DFT results

Q: What does TASK give for AuIn3O6 [P-1, #2]?
A: The TASK-calculated energy separation between the lowest direct gap and the fundamental gap is 0.10 eV.

Task: estimate the r²SCAN+rVV10 result for Tl(0001) on ZrO2(101) (tetragonal zirconia structure).
Answer: separation between the metal and substrate slabs 2.60 Å